DFT results

SrTeF6 (C2/m, no. 12) | DFT (PBEsol) | formation enthalpy: -2.8 eV per atom
LaGa3 (P6_3/mmc, no. 194), neutral lanthanum on the gallium site (La_{Ga}), 24-atom supercell | hybrid DFT (HSE06) | DOS within ~0.4 eV of E_F: 0.318 states/eV per atom
K2PdF3Br (010) (Amm2, no. 38), 14.8 Å thin film | hybrid DFT (HSE06) | calculated lowest direct bandgap: 2.476 eV
ZrPtIn (F-43m, no. 216), neutral platinum on the indium site (Pt_{In}), 24-atom supercell | SCAN+rVV10 | DOS within ~0.4 eV of E_F: 1.090 states/eV per atom
La3InO6 (Cmc2_1, no. 36), substitutional sulfur on the oxygen site (S_{O}) (site 4 of 4), 1 out of 24 | DFT (PBEsol) | substitution energy: 2.5 eV
Ga2BiSbO8 (Cmmm) | DFT (r2SCAN) | cell length a: 6.463 Å | cell parameter along the b axis: 6.634 Å | cell parameter along the c axis: 6.288 Å | density ρ: 7.369 g cm⁻³ | ⟨d_NN⟩: 1.991 Å | smallest interatomic separation: 1.971 Å
BaV2P4O14 (P-1) | hybrid DFT (HSE06) | calculated occupied-unoccupied gap: 3.199 eV | highest spin moment of any atom: 1.636 μB
Pb3SnSSe3 (010) (Cm, no. 8), 6.4 Å thin film | DFT (r2SCAN) | surface formation energy: 0.4 J/m²
Ca3Ag2 (100) (P4/mbm, no. 127), 16.0 Å thin film | r2SCAN+SOC | work function: 2.9 eV
BaPtZn (P6_3/mmc, no. 194), substitutional cadmium on the zinc site (Cd_{Zn}), 1 out of 12 | DFT (r2SCAN) | substitution energy: 0.3 eV
VWPt6 (P-6m2, no. 187) | DFT (r2SCAN) | cell length a: 5.493 Å | cell parameter along the c axis: 4.585 Å
SrBi2O6 (P-31m, no. 162), substitutional niobium on the bismuth site (Nb_{Bi}), Nb doping level: 25% | TASK | median optical transition energy: 7.772 eV
VFe2C (Pna2_1, no. 33) | r2SCAN+rVV10 (remark: doubtful) | magnetic moment: 0.9 Bohr magnetons per atom
La4AlSbSeS (P-1, no. 2) | MACE-MPA-0 (machine-learned potential) | bulk elastic modulus: 56 GPa
LaAl2Si2 (I4/mmm, no. 139), neutral lanthanum monovacancy (V_{La}), 45-atom supercell | DFT (r2SCAN) | average outward breathing displacement of the defect's nearest neighbours: -0.063 Å | displacement d_max of the most displaced host atom: 0.148 Å
CaLaCo4Ge4 (101) (P4/mmm, no. 123), 14.8 Å thin film | r2SCAN+rVV10 | DOS within ~0.2 eV of E_F: 0.536 states/eV per atom
Zr3Au2In (P4/mmm, no. 123), substitutional tungsten on the zirconium site (W_{Zr}) (next to 4 Au, 4 In and 4 Zr), 1 out of 12 | r2SCAN+SOC (remark: doubtful: it includes the strain energy of another functional's geometry) | substitution energy: 2.4 eV
MgFeIr2 (110) (Fm-3m, no. 225), 4.3 Å thin film | DFT (r2SCAN) (remark: doubtful) | orbital magnetic moment of the most magnetic element: 0.094 μB
Ta2NbGa2 (100) (P4/mbm, no. 127), 6.8 Å thin film | WC (remark: doubtful: it includes the strain energy of another functional's geometry) | surface formation energy: 2.9 J/m²
K2VBr6 (Fm-3m), (111) surface, 17.6 Å film | BEEF-vdW | work function: 5.8 eV
Ca2Pt4ZnSn3 (P-4m2, no. 115), neutral calcium monovacancy (V_{Ca}), 30-atom supercell | hybrid DFT (HSE06) | DOS within ~0.4 eV of E_F: 0.426 states/eV per atom
InGa2PAs2 (P3m1), C substituting for P (site 2 of 2), 1 in 8 | hybrid DFT (HSE06) (remark: doubtful: it includes the strain energy of another functional's geometry) | substitution energy: 3.5 eV
ZnIn3AsTe4 (P1, no. 1), substitutional cadmium on the zinc site (Cd_{Zn}), 1 out of 4 | PET-OMAD-S (machine-learned potential) | substitution energy: 0.1 eV
In6N4PAs (P3m1, no. 156), substitutional oxygen on the nitrogen site (O_{N}) (site 3 of 4), 1 out of 12 | mBEEF (remark: doubtful) | total magnetization of the cell: 0.000 μB | highest spin moment of any atom: 0.000 μB
PbAt2 (R-3m, no. 166), two-dimensional (2D) nanosheet, 3 layers thick | DFT (LDA) | calculated electronic band gap: 1.6 eV
SrPdIn4 (P2_1/m, no. 11), substitutional silver on the palladium site (Ag_{Pd}), 1 out of 4 | hybrid DFT (HSE06) | DOS within ~0.4 eV of E_F: 0.321 states/eV per atom
AgCu2Al (110) (P4mm, no. 99), 6.5 Å thin film | r2SCAN+D3(BJ)+SOC (remark: doubtful: the k-mesh, or the interpolation on it, may be too coarse) | DOS within ~0.2 eV of E_F: 0.303 states/eV per atom
Mg3Hf2TiN6, slab cut parallel to the (100) plane, ca. 13 Å thick, in the ordered crystal's own setting, outermost Mg sites occupied by Mn | hybrid DFT (HSE06) (remark: doubtful) | work function: 3.4 eV
WRh8, slab cut parallel to the (110) plane, ~11 Å slab cut parallel to {100} of the cubic parent structure, with Co occupying the outermost Rh sites | DFT (PBEsol) | ⟨d_NN⟩: 2.537 Å | out-of-plane distance between the outermost atoms: 9.066 Å | d_NN between a substituted site and the rest of the film: 2.474 Å
Ba3Ge4 (Immm) | PET-MAD-S 1.6 (machine-learned potential) | minimum optical phonon frequency ω_min at the Γ point (imaginary modes negative): -38.73 cm^-1
CaYZn4 (100) (Immm, no. 71), 4.4 Å thin film | DFT (r2SCAN) | ⟨d_NN⟩: 2.697 Å | geometric slab thickness excluding atomic radii: 2.975 Å | smallest interatomic separation: 2.523 Å
HfCuGaAl (Pmmm, no. 47), substitutional zinc on the gallium site (Zn_{Ga}), 1 out of 8 | HISS | DOS within ~0.4 eV of E_F: 0.264 states/eV per atom